DFT results

With HSE06+SOC, we obtain for K2Mg5Sn3 (space group I4/mmm) a n_i at room temperature of 1.3e+20 cm⁻³, a n_i at 600 K of 2.6e+20 cm⁻³ and a n_i at 900 K of 3.8e+20 cm⁻³. Calculations on PdTeI2 (space group P-1) with HSE06+SOC yield a n_i at room temperature of 1.7e+15 cm⁻³, a n_i at 600 K of 5.7e+17 cm⁻³ and a n_i at 900 K of 5.9e+18 cm⁻³. With HSE06+SOC, we obtain for YRh3C (space group Pm-3m) a n_i at room temperature of 5.4e+20 cm⁻³, a n_i at 600 K of 5.6e+20 cm⁻³ and a n_i at 900 K of 6e+20 cm⁻³. Calculations on Hg2CdS3 (space group Cmc21) with r2SCAN+SOC (remark: The undoped crystal's own electrons and holes change the coefficient by 10 μV/K or more up to 10¹⁸ per cm³ at 600 K and up to 10¹⁹ at 900 K, and the second set's often at heavier doping and lower temperature too. Those values, of which some even have their sign reversed, hang on the gap, and on giving electrons and holes the same relaxation time. r2SCAN usually makes a gap too narrow. HSE06 gives these bands a gap of 1.02 eV) yield a n_i at room temperature of 9.6e+14 cm⁻³, a n_i at 600 K of 2e+17 cm⁻³ and a n_i at 900 K of 1.7e+18 cm⁻³. Calculations on half-Heusler ScNiBi with r2SCAN+SOC (remark: The undoped crystal's own electrons and holes change the coefficient by 10 μV/K or more up to 10¹⁸ per cm³ at 300 K, up to 10²⁰ at 600 K and up to 10²⁰ at 900 K, and the second set's often at heavier doping and lower temperature too. Those values, of which some even have their sign reversed, hang on the gap, and on giving electrons and holes the same relaxation time. HSE06 gives these bands a gap of 0.18 eV) yield a n_i at room temperature of 9.4e+17 cm⁻³, a n_i at 600 K of 1.8e+19 cm⁻³ and a n_i at 900 K of 6.3e+19 cm⁻³. With r2SCAN+SOC, we obtain for BaP2 (space group P21/c) (remark: The undoped crystal's own electrons and holes change the coefficient by 10 μV/K or more up to 10¹⁸ per cm³ at 600 K and up to 10¹⁹ at 900 K, and the second set's often at heavier doping and lower temperature too. Those values hang on the gap, and on giving electrons and holes the same relaxation time. r2SCAN usually makes a gap too narrow. HSE06 gives these bands a gap of 1.12 eV) a n_i at 600 K of 5.2e+16 cm⁻³ and a n_i at 900 K of 1.3e+18 cm⁻³. Calculations on Ba2Ca2P2O (space group I4/mmm) with r2SCAN+SOC (remark: The undoped crystal's own electrons and holes change the coefficient by 10 μV/K or more up to 10¹⁸ per cm³ at 900 K, and the second set's often at heavier doping and lower temperature too. Those values hang on the gap, and on giving electrons and holes the same relaxation time. r2SCAN usually makes a gap too narrow. HSE06 gives these bands a gap of 1.09 eV) yield a n_i at 600 K of 1.7e+16 cm⁻³ and a n_i at 900 K of 4.6e+17 cm⁻³. With HSE06+SOC, we obtain for AgInHfS4 (space group Imma) a n_i at 900 K of 6e+15 cm⁻³. With r2SCAN+SOC, we obtain for Be2GeSiP4 (space group I-4) a n_i at 600 K of 1.1e+15 cm⁻³ and a n_i at 900 K of 7.8e+16 cm⁻³. With HSE06+SOC, we obtain for hexagonal MgB2 a n_i at room temperature of 7.9e+21 cm⁻³, a n_i at 600 K of 7.9e+21 cm⁻³ and a n_i at 900 K of 7.9e+21 cm⁻³. With r2SCAN+SOC, we obtain for Ba3SiO (space group Imma) (remark: The undoped crystal's own electrons and holes change the coefficient by 10 μV/K or more up to 10¹⁸ per cm³ at 300 K, up to 10¹⁹ at 600 K and up to 10²⁰ at 900 K, and the second set's often at heavier doping and lower temperature too. Those values hang on the gap, and on giving electrons and holes the same relaxation time. r2SCAN usually makes a gap too narrow. HSE06 gives these bands a gap of 0.34 eV) a n_i at room temperature of 1.2e+17 cm⁻³, a n_i at 600 K of 3.9e+18 cm⁻³ and a n_i at 900 K of 1.9e+19 cm⁻³. Calculations on TiP-type HfAs with r2SCAN+SOC (remark: The undoped crystal's own electrons and holes change the coefficient by 10 μV/K or more up to 10²¹ per cm³ at 300 K, up to 10²¹ at 600 K and up to 10²¹ at 900 K, and the second set's often at heavier doping and lower temperature too. Those values, of which some even have their sign reversed, hang on the overlap, and on giving electrons and holes the same relaxation time. r2SCAN can close a real gap. HSE06 gives these bands no gap) yield a n_i at room temperature of 8.8e+20 cm⁻³, a n_i at 600 K of 9.9e+20 cm⁻³ and a n_i at 900 K of 1.1e+21 cm⁻³. Calculations on Cu2ZnSnTe3Se (space group Cm) with r2SCAN+SOC (remark: The undoped crystal's own electrons and holes change the coefficient by 10 μV/K or more up to 10²⁰ per cm³ at 300 K, up to 10²⁰ at 600 K and up to 10²⁰ at 900 K, and the second set's often at heavier doping and lower temperature too. Those values, of which some even have their sign reversed, hang on the overlap, and on giving electrons and holes the same relaxation time. r2SCAN can close a real gap. HSE06 gives these bands a gap of 0.27 eV) yield a n_i at room temperature of 2.9e+19 cm⁻³, a n_i at 600 K of 4.5e+19 cm⁻³ and a n_i at 900 K of 7.5e+19 cm⁻³. Calculations on AgPdAuF6 (space group P42nm) with HSE06+SOC yield a n_i at 600 K of 3.2e+16 cm⁻³ and a n_i at 900 K of 1.7e+18 cm⁻³. With r2SCAN+SOC, we obtain for HfZrTiNi3PdAs4 (space group Pm) (remark: The undoped crystal's own electrons and holes change the coefficient by 10 μV/K or more up to 10²⁰ per cm³ at 300 K, up to 10²¹ at 600 K and up to 10²¹ at 900 K, and the second set's often at heavier doping and lower temperature too. Those values, of which some even have their sign reversed, hang on the overlap, and on giving electrons and holes the same relaxation time. r2SCAN can close a real gap. HSE06 gives these bands no gap) a n_i at room temperature of 1.8e+20 cm⁻³, a n_i at 600 K of 3.6e+20 cm⁻³ and a n_i at 900 K of 6.3e+20 cm⁻³. Calculations on NiN2Se2 (space group C2/m) with HSE06+SOC yield a n_i at room temperature of 2.2e+17 cm⁻³, a n_i at 600 K of 1e+19 cm⁻³ and a n_i at 900 K of 4.3e+19 cm⁻³. Calculations on BaAg2SiTe2Se2 (space group C2) with r2SCAN+SOC (remark: The undoped crystal's own electrons and holes change the coefficient by 10 μV/K or more up to 10¹⁸ per cm³ at 600 K and up to 10¹⁹ at 900 K, and the second set's often at heavier doping and lower temperature too. Those values hang on the gap, and on giving electrons and holes the same relaxation time. r2SCAN usually makes a gap too narrow. HSE06 gives these bands a gap of 0.93 eV) yield a n_i at room temperature of 2.5e+14 cm⁻³, a n_i at 600 K of 1.2e+17 cm⁻³ and a n_i at 900 K of 1.3e+18 cm⁻³. Calculations on ordered WSe0.5S1.5 (space group Pm) with HSE06+SOC yield a n_i at 900 K of 1.4e+16 cm⁻³. Calculations on WMo2Se6 (space group P3m1) with r2SCAN+SOC (remark: The undoped crystal's own electrons and holes change the coefficient by 10 μV/K or more up to 10¹⁸ per cm³ at 900 K, and the second set's often at heavier doping and lower temperature too. Those values hang on the gap, and on giving electrons and holes the same relaxation time. r2SCAN usually makes a gap too narrow. HSE06 gives these bands a gap of 1.31 eV) yield a n_i at 600 K of 6.9e+15 cm⁻³ and a n_i at 900 K of 3.9e+17 cm⁻³. Calculations on LiBaP (space group P63/mmc) with r2SCAN+SOC yield a n_i at 900 K of 3.6e+16 cm⁻³. With r2SCAN+SOC, we obtain for Cu2ZnTiS4 (space group I-42m) (remark: The undoped crystal's own electrons and holes change the coefficient by 10 μV/K or more up to 10¹⁸ per cm³ at 600 K and up to 10¹⁹ at 900 K, and the second set's often at heavier doping and lower temperature too. Those values, of which some even have their sign reversed, hang on the gap, and on giving electrons and holes the same relaxation time. r2SCAN usually makes a gap too narrow. HSE06 gives these bands a gap of 1.64 eV) a n_i at 600 K of 2.2e+17 cm⁻³ and a n_i at 900 K of 5e+18 cm⁻³. Calculations on BaLaAuSe2S (space group Cmcm) with r2SCAN+SOC yield a n_i at 900 K of 3e+15 cm⁻³. Calculations on AgCdGaTe3 (space group Cm) with HSE06+SOC yield a n_i at room temperature of 1.4e+13 cm⁻³, a n_i at 600 K of 2.2e+16 cm⁻³ and a n_i at 900 K of 4.1e+17 cm⁻³. With r2SCAN+SOC, we obtain for CaLaBiTe (space group R3m) (remark: The undoped crystal's own electrons and holes change the coefficient by 10 μV/K or more up to 10¹⁹ per cm³ at 300 K, up to 10¹⁹ at 600 K and up to 10²⁰ at 900 K, and the second set's often at heavier doping and lower temperature too. Those values, of which some even have their sign reversed, hang on the gap, and on giving electrons and holes the same relaxation time. r2SCAN usually makes a gap too narrow. HSE06 gives these bands a gap of 0.14 eV) a n_i at room temperature of 1.1e+18 cm⁻³, a n_i at 600 K of 1.1e+19 cm⁻³ and a n_i at 900 K of 3.2e+19 cm⁻³.